Simulation summary

Ir2CoNiSi4 in Pm, #6 was studied in DFT (r2SCAN), where its calculated band gap Eg equals 0.00 eV.